Computed values

Au4SiSe4 (#121), temperature: 900, bands: hse06, carriers: holes, doping: 19; AMSET without the carriers' screening of phonons (r2SCAN's bands fitted to HSE06's, with spin-orbit coupling); AMSET thermopower at 900 K for 10¹⁹ cm⁻³ hole doping: 503 μV K⁻¹
silicon dicarbide (#166), temperature: 900, bands: hse06, carriers: holes, doping: 19; AMSET without the carriers' screening of phonons (r2SCAN's bands fitted to HSE06's, with spin-orbit coupling); AMSET thermopower at 900 K for 10¹⁹ cm⁻³ hole doping: 405 μV K⁻¹; (S²σ)_max for hole doping (AMSET, T = 900 K): 26.7 μW/(cm K²); AMSET best-axis power factor S²σ at optimal hole doping at 900 K: 38.6 μW/(cm K²); ratio of the maximum p-type power factor along the best axis to the worst-axis power factor at the same carrier concentration (AMSET, 900 K): 1.9; figure of merit zT at 900 K and optimal hole doping, using an assumed value of κl: 1.27